DFT results

We ran transition-state theory on rev-vdW-DF2//r2SCAN+rVV10 on the reaction Ti(NMe2)4 → C8H23N4Ti* + H* (by C-H scission; Ti(NMe2)4 = tetrakis(dimethylamido)titanium) at a full inhibitor layer of acetic acid (bound by AcOH → C2H3O2* + ½ H2; 7.6 per nm²), less one molecule per cell, on clean Ru(0001) (1.57 nm² periodic slab, gas held at 10 Pa) (remark: not checked against measurements; a product has no bond to the surface, and might desorb; with estimated vibrations) and found that its lg(k_rev/s⁻¹), T = 250 °C is 7.4.

We ran transition-state theory on rev-vdW-DF2//r2SCAN+rVV10 on the reaction Mo(PhEt)2 → C16H19Mo* + H* (by C-H scission; Mo(PhEt)2 = bis(ethylbenzene)molybdenum) at a full inhibitor layer of bis(dimethylamino)dimethylsilane (bound by SiMe2(NMe2)2 → SiC4H12N* + C2H6N*; 1.3 per nm²), less one molecule per cell, on clean W(110) (1.48 nm² periodic slab, gas held at 10 Pa) (remark: not checked against measurements; with estimated vibrations) and found that its lg(k_rev/s⁻¹), T = 250 °C is 3.7.

When the reaction [C2H3O2]* + HfCp2Cl2 → Cl* + [C2H3O2]Hf(C5H5)2Cl* (HfCp2Cl2 = dichlorobis(cyclopentadienyl)hafnium) at a full inhibitor layer of acetic acid (bound by AcOH + OH* → C2H3O2* + H2O; 6.7 per nm²) on a-HfO₂ (6.7 OH/nm²) (1.19 nm² periodic slab, gas held at 10 Pa) is calculated with transition-state theory on optB88-vdW//r2SCAN+rVV10 (remark: not checked against measurements; a higher saddle may lie on the way; an unconfirmed saddle; in the adsorbed product the ligand only bridges to the surface; one patch of a glass that a learned potential made; with estimated vibrations), the lg(k_rev/s⁻¹), T = 250 °C is 11.1.

When the reaction O-H* + Hf(NMe2)4 → O-Hf(NMe2)3* + HNMe2 (Hf(NMe2)4 = tetrakis(dimethylamido)hafnium) at a full inhibitor layer of acetic acid (bound by AcOH + OH* → C2H3O2* + H2O; 4.1 per nm²), less one molecule per cell, on a-TiO₂ (4.1 OH/nm²) (1.46 nm² periodic slab, gas held at 10 Pa) is calculated with transition-state theory on rev-vdW-DF2//r2SCAN+rVV10 (remark: not checked against measurements; from a constrained structure, not a true saddle; one patch of a glass that a learned potential made; with estimated vibrations), the lg(k_rev/s⁻¹), T = 250 °C is 3.5 and the lg of the reactive collision probability at the surface at 250 °C is -0.7.

We ran transition-state theory on r2SCAN+rVV10 on the reaction C6H4N3* + H2 → benzotriazole + H* at a full inhibitor layer of benzotriazole (bound by benzotriazole → C6H4N3* + ½ H2; 4.7 per nm²) on clean Cu(111) (1.48 nm² periodic slab, gas held at 10 Pa) (remark: this method missed its lab check on layers' densities and losses) and found that its lg(k_rev/s⁻¹), T = 250 °C is 4.7 and its lg of the reactive collision probability at the surface at 250 °C is -7.9.

When the reaction MoO2Cl2 → MoOCl2* + O* at a full inhibitor layer of trichloro(propyl)silane (bound by Si(nPr)Cl3 → SiC3H7* + 3 Cl*; 2.0 per nm²) on clean Mo(110) (1.54 nm² periodic slab, gas held at 10 Pa) is calculated with transition-state theory on r2SCAN+rVV10 (remark: not checked against measurements; the inhibitors move aside, over an unknown barrier; with estimated vibrations), the lg(k_rev/s⁻¹), T = 400 °C is 11.4 and the log10 of the forward turnover frequency in s⁻¹ at 400 °C, neglecting the reverse reaction is 4.2.

We ran transition-state theory on r2SCAN+rVV10 on the reaction [C2H3O2]* + MoOF4 → F* + [C2H3O2]MoOF3* at a full inhibitor layer of acetic acid (bound by AcOH → C2H3O2* + ½ H2; 5.6 per nm²) on bare TiN(100) (1.78 nm² cell, gas at 10 Pa) (remark: not checked against measurements; each molecule is taken to wait as the bound ion; with estimated vibrations) and found that its lg(k_rev/s⁻¹), T = 400 °C is 7.7.

When the reaction O-H* + GeH4 → O-GeH3* + H2 on a-SiO₂ (4.1 OH/nm²) (1.45 nm² periodic slab, gas held at 10 Pa) is calculated with transition-state theory on optB88-vdW//r2SCAN+rVV10 (remark: r2SCAN+rVV10 missed its lab check on sticking probabilities; one patch of a glass that a learned potential made; the slab has a lower form), the lg(k_rev/s⁻¹), T = 250 °C is -5.0 and the lg of the reactive collision probability at the surface at 250 °C is -15.0.

We ran transition-state theory on HSE06-D3(BJ)//r2SCAN+rVV10 on the reaction O-H* + MoCl5 → O-MoCl4* + HCl at a full inhibitor layer of acetic acid (bound by AcOH + OH* → C2H3O2* + H2O; 5.4 per nm²) on a-Al₂O₃ (7.2 OH/nm²) (1.11 nm² periodic slab, gas held at 10 Pa) (remark: not checked against measurements; a higher saddle may lie on the way; a product has no bond to the surface, and might desorb; a surface atom is drawn up, over an unknown barrier; an unconfirmed saddle; one patch of a glass that a learned potential made; other bonds change too; the reference layer relaxed to a lower form; the slab has a lower form; with estimated vibrations) and found that its lg(k_rev/s⁻¹), T = 400 °C is 3.6.

When the reaction Mo(C6H6)* + H2 → MoH(C6H6)* + H* (with that H on an atom that held the fragment, with further changes of bonds) on amorphous Si3N4 with 4.3 NH2 and 4.3 NH per nm², carrying the product of Mo(C6H6)2 → Mo(C6H6)* + C6H6 (1.16 nm² cell, gas at 10 Pa) is calculated with transition-state theory on ωB97M-V//r2SCAN+rVV10 (remark: not checked against measurements; a lower path may exist; its edge-sharing tetrahedra may be unusually reactive; one patch of a glass that a learned potential made; other bonds change too; the precursor's own reaction is doubtful; the slab has a lower form), the lg(k_rev/s⁻¹), T = 250 °C is 0.6.